1. reaction IrO(Cp)* → IrO* + (Cp)* on Ir(100): harmonic transition-state theory on RPBE//rev-vdW-DF2 (remark: an adsorbate's ring lies on the surface, and has nearly left its metal) base-10 logarithm of the forward reaction rate constant in s⁻¹ at 200 °C 10.1, base-10 logarithm of the forward reaction rate constant in s⁻¹ at 300 °C 10.6, base-10 logarithm of the forward reaction rate constant in s⁻¹ at 400 °C 11.0
2. the reaction Ru(cymene)(tmm)* → Ru(cyclo[C(C(CH3)2)CHCHC(CH3)CHCH])(tmm)* + H* on Ru(0001) precovered with 7.5 O per nm², 1.59 nm² cell, cymene: p-cymene, tmm: trimethylenemethane: harmonic transition-state theory on RPBE//rev-vdW-DF2 (remark: the barrier may be too high, as the path starts above the reactants' lowest state; may be too fast, as any rise to the separated fragments isn't counted; the reactant is unbound in this method, so this means little) base-10 logarithm of the forward reaction rate constant in s⁻¹ at 200 °C -11.6, base-10 logarithm of the forward reaction rate constant in s⁻¹ at 300 °C -7.4, base-10 logarithm of the forward reaction rate constant in s⁻¹ at 400 °C -4.4
3. Cl loss from MoCl₃* to give MoCl₂* and Cl* on the Si-terminated (110) facet of Mo₃Si already carrying 17.7 Si adatoms per nm², surface cell area 1.35 nm²: harmonic transition-state theory on rev-vdW-DF2 (remark: this method missed its lab check on clean surfaces' barriers; the surface itself rearranges; an adsorbed state may be short-lived; the search may have missed a lower arrangement of the layer) base-10 logarithm of the forward reaction rate constant in s⁻¹ at 200 °C 10.9, base-10 logarithm of the forward reaction rate constant in s⁻¹ at 300 °C 11.2, base-10 logarithm of the forward reaction rate constant in s⁻¹ at 400 °C 11.4, log10(k_rev/s⁻¹) at 300 °C, per site at unit coverages 4.8
4. Rh(chd)(ads) + O(ads) → Rh(cyclo[CH₂CHCHCHCHCH])(ads) + OH(ads) on Rh(100), chd: 1,3-cyclohexadiene: harmonic transition-state theory on optB88-vdW//rev-vdW-DF2 (remark: the same calculation in rev-vdW-DF2 missed its lab check on barriers; a lower path, on which other bonds change too, may exist) log₁₀(k1/s⁻¹), forward step, per site with θ = 1 for each adsorbed reactant, T = 200 °C 3.1, log₁₀(k1/s⁻¹), forward step, per site with θ = 1 for each adsorbed reactant, T = 300 °C 4.8, log₁₀(k1/s⁻¹), forward step, per site with θ = 1 for each adsorbed reactant, T = 400 °C 6.0
5. bond scission of adsorbed CHCCHCHC that gives CCHCHC* and CH* on the Al-terminated (101̄1) surface of Ni₂Al₃: harmonic transition-state theory on rev-vdW-DF2 (remark: this method missed its lab check on barriers) base-10 logarithm of the forward reaction rate constant in s⁻¹ at 200 °C -1.0, base-10 logarithm of the forward reaction rate constant in s⁻¹ at 300 °C 1.4, base-10 logarithm of the forward reaction rate constant in s⁻¹ at 400 °C 3.2, log10(k_rev/s⁻¹) at 300 °C, per site at unit coverages -4.3
6. reaction Al(Me-amd)Cl* → AlCl* + Me-amd* on Al-terminated NiAl(100), Me-amd: N,N'-dimethylacetamidinate: harmonic transition-state theory on r2SCAN+rVV10//rev-vdW-DF2 (remark: the same calculation in rev-vdW-DF2 missed its lab check on barriers) base-10 logarithm of the forward reaction rate constant in s⁻¹ at 200 °C 5.6, base-10 logarithm of the forward reaction rate constant in s⁻¹ at 300 °C 7.0, base-10 logarithm of the forward reaction rate constant in s⁻¹ at 400 °C 8.1
7. the reaction Ru(chd)(CO)3* → Ru(chd)(CO)2* + CO* on Al-terminated RuAl(100) precovered with 14.9 Al per nm², 1.61 nm² cell, chd: 1,3-cyclohexadiene: harmonic transition-state theory on RPBE//rev-vdW-DF2 (remark: the surface itself rearranges; the saddle has no imaginary mode on a rigid slab; the layer is metastable; may be too fast, as any rise to the separated fragments isn't counted; the reactant is unbound in this method, so this means little) base-10 logarithm of the forward reaction rate constant in s⁻¹ at 200 °C 5.1, base-10 logarithm of the forward reaction rate constant in s⁻¹ at 300 °C 6.3, base-10 logarithm of the forward reaction rate constant in s⁻¹ at 400 °C 7.2
8. dissociation of adsorbed MoOF₄ into adsorbed MoF₄ and O on NH-precovered Mo(110) (10.7 NH per nm²), surface cell area 1.12 nm²: harmonic transition-state theory on r2SCAN+rVV10//rev-vdW-DF2 (remark: the same calculation in rev-vdW-DF2 missed its lab check on clean surfaces' barriers; the barrier may be too high, as the path starts above the reactants' lowest state; the layer rearranges into a higher form than its reference, and a lower one may exist; no saddle, and the path may rise further; may be too fast, as any rise to the separated fragments isn't counted) base-10 logarithm of the forward reaction rate constant in s⁻¹ at 200 °C 3.3, base-10 logarithm of the forward reaction rate constant in s⁻¹ at 300 °C 4.9, base-10 logarithm of the forward reaction rate constant in s⁻¹ at 400 °C 6.1, common logarithm of the reaction probability per surface collision from the gas phase at 300 °C, layer blocking not included 0.0
9. the reaction SiCl4* → SiCl3* + Cl* on Si-terminated PtSi(011) (axes b < a < c) precovered with 17.7 Pt per nm², 1.58 nm² cell: harmonic transition-state theory on RPBE//rev-vdW-DF2 (remark: the saddle is mainly another motion than the bond's breaking; may be too fast, as any rise to the separated fragments isn't counted; the reactant is unbound in this method, so this means little) base-10 logarithm of the forward reaction rate constant in s⁻¹ at 200 °C 8.5, base-10 logarithm of the forward reaction rate constant in s⁻¹ at 300 °C 9.1, base-10 logarithm of the forward reaction rate constant in s⁻¹ at 400 °C 9.6
10. surface reaction Al(CH₃)₃(a) → Al(CH₃)₂(a) + CH₃(a) on Al-terminated θ-CuAl₂(001) in the presence of preadsorbed I (6.8 atoms nm⁻²), surface cell area 1.46 nm²: harmonic transition-state theory on optB88-vdW//rev-vdW-DF2 (remark: the same calculation in rev-vdW-DF2 missed its lab check on clean surfaces' barriers; the surface itself rearranges; the layer rearranges into a higher form than its reference, and a lower one may exist; only an estimate, as no saddle converged) base-10 logarithm of the forward reaction rate constant in s⁻¹ at 200 °C 2.5, base-10 logarithm of the forward reaction rate constant in s⁻¹ at 300 °C 3.9, base-10 logarithm of the forward reaction rate constant in s⁻¹ at 400 °C 4.9, log10(k_rev/s⁻¹) at 300 °C, per site at unit coverages 5.8
11. the reaction SiBrCl* → SiBr* + Cl* on Si-terminated Mo5Si3(110): harmonic transition-state theory on optB88-vdW//rev-vdW-DF2 (remark: the same calculation in rev-vdW-DF2 missed its lab check on barriers) base-10 logarithm of the forward reaction rate constant in s⁻¹ at 200 °C 4.2, base-10 logarithm of the forward reaction rate constant in s⁻¹ at 300 °C 5.7, base-10 logarithm of the forward reaction rate constant in s⁻¹ at 400 °C 6.7, log10(k_rev/s⁻¹) at 300 °C, per site at unit coverages 3.2
12. breakdown of SiClOCH(CH₃)₂ already adsorbed on Si/Ti-terminated Ti₅Si₃(0001) into CH₃CH(CH₃)O* and SiCl*: harmonic transition-state theory on rev-vdW-DF2 (remark: this method missed its lab check on barriers; the program warned about an electronic state; the barrier may be too low, as DFT didn't follow the whole path) base-10 logarithm of the forward reaction rate constant in s⁻¹ at 200 °C 7.2, base-10 logarithm of the forward reaction rate constant in s⁻¹ at 300 °C 8.3, base-10 logarithm of the forward reaction rate constant in s⁻¹ at 400 °C 9.0, log10(k_rev/s⁻¹) at 300 °C, per site at unit coverages 1.8